According to r2SCAN+rVV10 with HSE06 band edges, W (100) (Im-3m) deposited on Zn3Mo2O9 (10-2) (P21/m) (remark: this method failed a lab check: a barrier's change between two metals on one substrate) has an electron barrier of 1.05 eV and a hole barrier of 3.35 eV.